Calculated properties

Task: estimate the r²SCAN+rVV10 result for one Nb atom on free-standing monolayer h-BN with a 21.8° tilt boundary of pentagons and heptagons, with N-N bonds (remark: not checked against measurements; the highest hop lies on one face, not in the crossing).
Answer: Eb for penetration through the sheet, from the most stable site 3.34 eV

Q: What does rev-vdW-DF2 on r²SCAN+rVV10 geometries give for one Ca atom on a free-standing 1H-MoSe₂ sheet with an isolated Mo vacancy (remark: not checked against measurements; leaving the opening costs more)?
A: The Eb for penetration through the sheet, from the most stable site is 2.16 eV.

Q: What does rev-vdW-DF2 on r²SCAN+rVV10 geometries give for single V atom on free-standing monolayer 1H-WSe₂ with one Se of the top layer substituted by O (remark: not checked against measurements; the path crosses beside the opening; assumes that the spin changes freely; a lower state that displaces an atom of the sheet isn't counted)?
A: The Eb for penetration through the sheet, from the most stable site is 1.56 eV.

Task: estimate the r²SCAN+rVV10 result for one Sn atom on free-standing monolayer 1T-TiS2 with one S vacancy in the upper face (remark: not checked against measurements).
Answer: Eb for penetration through the sheet, from the most stable site 3.32 eV